Simulation summary

amorphous TiO2 with 4.1 OH/nm², HfCl4 adsorbed on a full inhibitor layer of ethanol (bound by EtOH + OH* → C2H5O* + H2O; 4.1 per nm²), 1.46 nm² cell, gas at 10 Pa / transition-state theory on optB88-vdW//r2SCAN+rVV10 (remark: not checked against measurements; one patch of a glass that a learned potential made; with estimated vibrations) / common logarithm of the fraction of sites occupied by the intact molecule at equilibrium at 250 °C, disregarding reactions: 0.0